{"compound": "MnCo3Ga2", "space_group": "P-3m1", "method": "MACE-MPA-0 (machine-learned potential)", "lowest optical phonon at the zone centre (negative if imaginary) [cm⁻¹]": 92.20}